Formula  Symmetry  Method  Density of states within about 0.4 eV of the Fermi level [states/eV per atom]
Pd13Si2  P-1  WC  0.851